Simulation summary

tetragonal Sr2FeRhO6 (#139) was studied in r2SCAN+U, where its net moment equals 0.00 μB/atom.
Within r²SCAN, monoclinic Rb3NaPd2H4 (#11) is found to have a net moment of 0.00 μB/atom.
monoclinic TlLuMgS3 (#11) was studied in r2SCAN+rVV10, where its net moment equals 0.00 μB/atom.
tetragonal LiSrLaH6 (#107) was studied in r2SCANh, where its net moment equals 0.00 μB/atom.
triclinic PtSi2O6 (#2) was studied in r2SCAN+rVV10, where its net moment equals 0.00 μB/atom.
Within r²SCAN, Na3GaSnO5 (Pna21) is found to have a net moment of 0.00 μB/atom.
Within r²SCAN, hexagonal GdPtP (#187) is found to have a net moment of 2.41 μB/atom.
tetragonal YRhSi (#129) was studied in r2SCAN+rVV10, where its net moment equals 0.10 μB/atom.
Within r2SCAN+rVV10, rhombohedral CsRaF3 (#161) is found to have a net moment of 0.00 μB/atom.
Na5NiS4 (I-42m) was studied in BEEF-vdW, where its net moment equals 0.00 μB/atom.
rhombohedral HgSnF6 (#148) was studied in r²SCAN, where its net moment equals 0.00 μB/atom.
Within r2SCAN+U+rVV10, monoclinic KCr2F5 (#11) is found to have a net moment of 0.00 μB/atom.